Eu$_3$B$_2$O$_6$ (R32) by the learned potential PET-OMATPES, at its own relaxed structure and not DFT's → MLIP equilibrium volume V$_0$ 17.87 Å³/atom, formation energy E$_f$ from a purely MLIP-based relaxation -2.764 eV/atom, energy above the convex hull after relaxation with a machine-learned potential alone 287 meV atom⁻¹
rubidium barium arsenide (Rb$_4$BaAs$_2$) (Pnma) by a learned potential, which relaxed it where DFT didn't → MLIP equilibrium volume V$_0$ 42.80 Å³/atom, formation energy E$_f$ from a purely MLIP-based relaxation -0.490 eV/atom, energy above the convex hull after relaxation with a machine-learned potential alone 105 meV atom⁻¹
barium lanthanum antimonide (Ba$_2$La$_7$Sb$_{11}$) (I4/mmm) by the learned potential PET-MAD, at its own relaxed structure and not DFT's → MLIP equilibrium volume V$_0$ 34.95 Å³/atom, formation energy E$_f$ from a purely MLIP-based relaxation -1.204 eV/atom, energy above the convex hull after relaxation with a machine-learned potential alone 123 meV atom⁻¹
yttrium iridium hydride (YIrH$_6$) (R$\bar{3}$m) by a learned potential, which relaxed it where DFT didn't → MLIP equilibrium volume V$_0$ 8.30 Å³/atom, formation energy E$_f$ from a purely MLIP-based relaxation -0.389 eV/atom, energy above the convex hull after relaxation with a machine-learned potential alone 73 meV atom⁻¹
barium aluminum fluoride (BaAlF$_5$) (Cmcm) by a learned potential, which relaxed it where DFT didn't → MLIP equilibrium volume V$_0$ 15.85 Å³/atom, formation energy E$_f$ from a purely MLIP-based relaxation -4.069 eV/atom, energy above the convex hull after relaxation with a machine-learned potential alone 38 meV atom⁻¹
rubidium copper mercury oxide (Rb$_4$CuHgO$_4$) (Imma) by a learned potential, which relaxed it where DFT didn't → MLIP equilibrium volume V$_0$ 25.68 Å³/atom, formation energy E$_f$ from a purely MLIP-based relaxation -1.088 eV/atom, energy above the convex hull after relaxation with a machine-learned potential alone 104 meV atom⁻¹
sodium nickel beryllium arsenide (NaNi$_2$BeAs) (P4/nmm) by the learned potential PET-OMATPES, at its own relaxed structure and not DFT's → MLIP equilibrium volume V$_0$ 13.73 Å³/atom, formation energy E$_f$ from a purely MLIP-based relaxation -0.406 eV/atom, energy above the convex hull after relaxation with a machine-learned potential alone 45 meV atom⁻¹
cesium aluminum zirconium oxide (CsAlZrO$_4$) (R$\bar{3}$m) by a learned potential, which relaxed it where DFT didn't → MLIP equilibrium volume V$_0$ 22.11 Å³/atom, formation energy E$_f$ from a purely MLIP-based relaxation -3.129 eV/atom, energy above the convex hull after relaxation with a machine-learned potential alone 166 meV atom⁻¹
K2W3O10 (I4/mmm) by the learned potential PET-MAD, at its own relaxed structure and not DFT's → MLIP equilibrium volume V$_0$ 12.66 Å³/atom, formation energy E$_f$ from a purely MLIP-based relaxation -2.291 eV/atom, energy above the convex hull after relaxation with a machine-learned potential alone 93 meV atom⁻¹
lead mercury fluoride (PbHgF$_6$) (R$\bar{3}$) by a learned potential, which relaxed it where DFT didn't → MLIP equilibrium volume V$_0$ 13.33 Å³/atom, formation energy E$_f$ from a purely MLIP-based relaxation -1.659 eV/atom, energy above the convex hull after relaxation with a machine-learned potential alone 102 meV atom⁻¹
strontium bismuth antimonide (SrBiSb) (I4/mmm) by the learned potential PET-MAD, at its own relaxed structure and not DFT's → MLIP equilibrium volume V$_0$ 35.23 Å³/atom, formation energy E$_f$ from a purely MLIP-based relaxation -0.667 eV/atom, energy above the convex hull after relaxation with a machine-learned potential alone 120 meV atom⁻¹
GaVO2F2 (I41md) by the learned potential PET-OMATPES, at its own relaxed structure and not DFT's → MLIP equilibrium volume V$_0$ 10.75 Å³/atom, formation energy E$_f$ from a purely MLIP-based relaxation -2.582 eV/atom, energy above the convex hull after relaxation with a machine-learned potential alone 91 meV atom⁻¹
lithium cadmium oxide (Li$_2$CdO$_2$) (Fdd2) by a learned potential, which relaxed it where DFT didn't → MLIP equilibrium volume V$_0$ 10.68 Å³/atom, formation energy E$_f$ from a purely MLIP-based relaxation -1.705 eV/atom, energy above the convex hull after relaxation with a machine-learned potential alone 73 meV atom⁻¹
rubidium gold tin oxide (Rb$_3$AuSnO$_5$) (P$\bar{1}$) by a learned potential, which relaxed it where DFT didn't → MLIP equilibrium volume V$_0$ 20.11 Å³/atom, formation energy E$_f$ from a purely MLIP-based relaxation -1.416 eV/atom, energy above the convex hull after relaxation with a machine-learned potential alone 38 meV atom⁻¹
cesium iridium oxide (CsIrO$_2$) (Cmcm) by a learned potential, which relaxed it where DFT didn't → MLIP equilibrium volume V$_0$ 21.21 Å³/atom, formation energy E$_f$ from a purely MLIP-based relaxation -1.041 eV/atom, energy above the convex hull after relaxation with a machine-learned potential alone 88 meV atom⁻¹
MgNi2As2 (P-3m1) by the learned potential PET-OMATPES, at its own relaxed structure and not DFT's → MLIP equilibrium volume V$_0$ 16.34 Å³/atom, formation energy E$_f$ from a purely MLIP-based relaxation -0.352 eV/atom, energy above the convex hull after relaxation with a machine-learned potential alone 87 meV atom⁻¹
SrMn2O4 (Ama2) by a learned potential, which relaxed it where DFT didn't → MLIP equilibrium volume V$_0$ 11.62 Å³/atom, formation energy E$_f$ from a purely MLIP-based relaxation -2.403 eV/atom, energy above the convex hull after relaxation with a machine-learned potential alone 34 meV atom⁻¹
titanium beryllium carbide (TiBe$_4$C$_3$) (R$\bar{3}$m) by a learned potential, which relaxed it where DFT didn't → MLIP equilibrium volume V$_0$ 7.56 Å³/atom, formation energy E$_f$ from a purely MLIP-based relaxation -0.459 eV/atom, energy above the convex hull after relaxation with a machine-learned potential alone 30 meV atom⁻¹
magnesium technetium carbide (MgTc$_2$C) (P6$_3$/mmc) by the learned potential PET-MAD, at its own relaxed structure and not DFT's → MLIP equilibrium volume V$_0$ 12.97 Å³/atom, formation energy E$_f$ from a purely MLIP-based relaxation 0.152 eV/atom, energy above the convex hull after relaxation with a machine-learned potential alone 205 meV atom⁻¹
Li4SnS4 (Cmcm) by a learned potential, which relaxed it where DFT didn't → MLIP equilibrium volume V$_0$ 19.51 Å³/atom, formation energy E$_f$ from a purely MLIP-based relaxation -1.242 eV/atom, energy above the convex hull after relaxation with a machine-learned potential alone 7 meV atom⁻¹
CaMn3Al (I4mm) by a learned potential, which relaxed it where DFT didn't → MLIP equilibrium volume V$_0$ 19.14 Å³/atom, formation energy E$_f$ from a purely MLIP-based relaxation 0.182 eV/atom, energy above the convex hull after relaxation with a machine-learned potential alone 301 meV atom⁻¹
Cu2SeO5 (Fddd) by a learned potential, which relaxed it where DFT didn't → MLIP equilibrium volume V$_0$ 11.82 Å³/atom, formation energy E$_f$ from a purely MLIP-based relaxation -0.732 eV/atom, energy above the convex hull after relaxation with a machine-learned potential alone 70 meV atom⁻¹
Ba$_4$Mg$_2$O$_3$N$_2$ (P$\bar{3}$m1) by a learned potential, which relaxed it where DFT didn't → MLIP equilibrium volume V$_0$ 18.50 Å³/atom, formation energy E$_f$ from a purely MLIP-based relaxation -1.885 eV/atom, energy above the convex hull after relaxation with a machine-learned potential alone 33 meV atom⁻¹
lithium europium yttrium oxide (Li$_2$EuYO$_4$) (P2$_1$) by a learned potential, which relaxed it where DFT didn't → MLIP equilibrium volume V$_0$ 13.25 Å³/atom, formation energy E$_f$ from a purely MLIP-based relaxation -3.090 eV/atom, energy above the convex hull after relaxation with a machine-learned potential alone 33 meV atom⁻¹
potassium copper iodide (K$_2$CuI$_4$) (P4/mmm) by a learned potential, which relaxed it where DFT didn't → MLIP equilibrium volume V$_0$ 39.98 Å³/atom, formation energy E$_f$ from a purely MLIP-based relaxation -0.987 eV/atom, energy above the convex hull after relaxation with a machine-learned potential alone 78 meV atom⁻¹
Tm-Mg-Tl compound TmMg$_4$Tl$_5$ (P4/m) by a learned potential, which relaxed it where DFT didn't → MLIP equilibrium volume V$_0$ 23.51 Å³/atom, formation energy E$_f$ from a purely MLIP-based relaxation -0.174 eV/atom, energy above the convex hull after relaxation with a machine-learned potential alone 23 meV atom⁻¹
strontium osmium technetium oxide (Sr$_3$Os$_2$Tc$_2$O$_{12}$) (C2) by a learned potential, which relaxed it where DFT didn't → MLIP equilibrium volume V$_0$ 12.32 Å³/atom, formation energy E$_f$ from a purely MLIP-based relaxation -1.937 eV/atom, energy above the convex hull after relaxation with a machine-learned potential alone 43 meV atom⁻¹
W4Mo2ReOs (Pmmm) by the learned potential PET-MAD, at its own relaxed structure and not DFT's → MLIP equilibrium volume V$_0$ 15.55 Å³/atom, formation energy E$_f$ from a purely MLIP-based relaxation 0.012 eV/atom, energy above the convex hull after relaxation with a machine-learned potential alone 34 meV atom⁻¹
Sb$_2$S$_3$ (P2$_1$/m) by a learned potential, which relaxed it where DFT didn't → MLIP equilibrium volume V$_0$ 25.02 Å³/atom, formation energy E$_f$ from a purely MLIP-based relaxation -0.288 eV/atom, energy above the convex hull after relaxation with a machine-learned potential alone 26 meV atom⁻¹
RbAl2NbO6 (P-31m) by a learned potential, which relaxed it where DFT didn't → MLIP equilibrium volume V$_0$ 15.07 Å³/atom, formation energy E$_f$ from a purely MLIP-based relaxation -2.929 eV/atom, energy above the convex hull after relaxation with a machine-learned potential alone 178 meV atom⁻¹
ordered BiI$_{1.5}$Cl$_{1.5}$ (Fdd2) by the learned potential PET-MAD, at its own relaxed structure and not DFT's → MLIP equilibrium volume V$_0$ 39.72 Å³/atom, formation energy E$_f$ from a purely MLIP-based relaxation -0.836 eV/atom, energy above the convex hull after relaxation with a machine-learned potential alone 9 meV atom⁻¹
LiMn2FeF8 (C2) by the learned potential PET-OMATPES, at its own relaxed structure and not DFT's → MLIP equilibrium volume V$_0$ 11.26 Å³/atom, formation energy E$_f$ from a purely MLIP-based relaxation -2.857 eV/atom, energy above the convex hull after relaxation with a machine-learned potential alone 20 meV atom⁻¹